According to DFT-PBEsol, the (110) Au3Ag2 surface in P4/m (film 13.5 angstroms in thickness) has a N(E) within ~0.2 eV of EF of 0.309 states/eV per atom.